Simulation summary

At the HSE06 level, MgZrIrGa (F-43m) shows a theoretical smallest direct gap of 1.844 eV. At the PBEsol level, the cesium rubidium cadmium fluoride Cs$_2$RbCdF$_6$ (C2/m, No. 12) shows an average volume per atom of 20.9 A^3/atom.